Calculated properties

cubic ScWV₄ (space group F4̄3m) was studied in PET-OMAD-S (machine-learned potential), where its mean atomic volume equals 14.5 Å3/atom.